SrCaCr2O8 (space group I-4m2, #119) (at T = 300 K) was studied in r2SCAN, where its phonon frequency below which 50% of the heat is carried equals 55 cm-1 and its phonon frequency below which 90% of the heat is carried equals 151 cm-1.

NdBO3 (space group Pnma) (at 600 K) was studied in r2SCAN, where its phonon frequency below which 50% of the heat is carried equals 68 cm-1 and its phonon frequency below which 90% of the heat is carried equals 307 cm-1.

Within r²SCAN+rVV10, TbH2Br (space group R-3m, #166) (at T = 600 K) is found to have a phonon frequency below which 50% of the heat is carried of 70 cm-1 and a phonon frequency below which 90% of the heat is carried of 156 cm-1.

Gd2O2Se (space group P-3m1) (at 600 K) was studied in r2SCAN, where its phonon frequency below which 50% of the heat is carried equals 77 cm-1 and its phonon frequency below which 90% of the heat is carried equals 132 cm-1.

Within r²SCAN+U, Ca3MgFe2(CO3)6 (space group P-1, #2) (at T = 300 K) is found to have a phonon frequency below which 50% of the heat is carried of 82 cm-1 and a phonon frequency below which 90% of the heat is carried of 184 cm-1.

Within r2SCAN, LiSrPO4 (space group P61) (at 600 K) is found to have a phonon frequency below which 50% of the heat is carried of 45 cm-1 and a phonon frequency below which 90% of the heat is carried of 170 cm-1.

Within r2SCAN, TiMnNiAl (space group F-43m) (at 300 K) is found to have a phonon frequency below which 50% of the heat is carried of 152 cm-1 and a phonon frequency below which 90% of the heat is carried of 257 cm-1.

AgGaTeSe (space group Cc, #9) (at T = 300 K) was studied in r²SCAN+rVV10, where its phonon frequency below which 50% of the heat is carried equals 29 cm-1 and its phonon frequency below which 90% of the heat is carried equals 85 cm-1.

Within r2SCAN, Hf (space group P6/mmm) (at 600 K) is found to have a phonon frequency below which 50% of the heat is carried of 91 cm-1 and a phonon frequency below which 90% of the heat is carried of 123 cm-1.

In2GeS (space group I-42d) (at 300 K) was studied in r²SCAN+rVV10, where its phonon frequency below which 50% of the heat is carried equals 36 cm-1 and its phonon frequency below which 90% of the heat is carried equals 85 cm-1.

Within r2SCAN, corundum-type Mg4Ta2O9 (space group P-3c1) (at 600 K) is found to have a phonon frequency below which 50% of the heat is carried of 70 cm-1 and a phonon frequency below which 90% of the heat is carried of 137 cm-1.

Within r2SCAN, Na6(SO4)2ClF (space group Fm-3m) (at 300 K) is found to have a phonon frequency below which 50% of the heat is carried of 75 cm-1 and a phonon frequency below which 90% of the heat is carried of 166 cm-1.